We ran GGA-PBEsol on Mo2RhPt [Pmmm] and found that its bulk resistivity at room temperature is 16.4 μΩ-cm.

We ran r2SCAN meta-GGA on CoPd2Si6 [P-3m1] (on the lattice of CoNi2Si6) and found that its bulk resistivity at room temperature is 11.0 μΩ-cm.

We ran GGA-PBEsol on TaMoN2 [Pmm2] and found that its bulk resistivity at room temperature is 20.1 μΩ-cm.

We ran r2SCAN meta-GGA on bcc Ba and found that its bulk resistivity at room temperature is 24.8 μΩ-cm. Measurements on Ba (Im-3m) find a resistivity of 36 μΩ cm (293 K, electrical conductivity).

We ran GGA-PBEsol on PtTeSe [P3m1] (remark: doubtful: it relaxed to a cell whose proportions differ from the given one's by over 8%) and found that its bulk resistivity at room temperature is 21.9 μΩ-cm.

When Zr2GaN [P63/mmc] (on the lattice of Ti2GaN) is calculated with GGA-PBEsol, the bulk resistivity at room temperature is 18.3 μΩ-cm.

We ran r2SCAN meta-GGA on ScPdCu [Cmcm] and found that its bulk resistivity at room temperature is 18.7 μΩ-cm.

When MgTi2C [R3m] is calculated with r2SCAN meta-GGA, the bulk resistivity at room temperature is 22.6 μΩ-cm.

We ran r2SCAN meta-GGA on CaCu2Al [P63/mmc] (on the lattice of BaCu2Al) and found that its bulk resistivity at room temperature is 16.9 μΩ-cm.

We ran r2SCAN meta-GGA on Mg2HfZn6 [P6/mmm] and found that its bulk resistivity at room temperature is 27.6 μΩ-cm.

We ran r2SCAN meta-GGA on Zr2HfC2N [P-3m1] and found that its bulk resistivity at room temperature is 11.6 μΩ-cm.

When CaCuC2 [Amm2] is calculated with GGA-PBEsol, the bulk resistivity at room temperature is 41.2 μΩ-cm.

We ran r2SCAN meta-GGA on Y2RhPd [Fm-3m] and found that its bulk resistivity at room temperature is 8.2 μΩ-cm.

We ran GGA-PBEsol on Ti5NbAl2C4 [P3m1] and found that its bulk resistivity at room temperature is 43.2 μΩ-cm.

We ran GGA-PBEsol on LaOs2Si2 [I4/mmm] and found that its bulk resistivity at room temperature is 17.2 μΩ-cm.

We ran GGA-PBEsol on AgCuZn2 [Pmm2] and found that its bulk resistivity at room temperature is 5.2 μΩ-cm.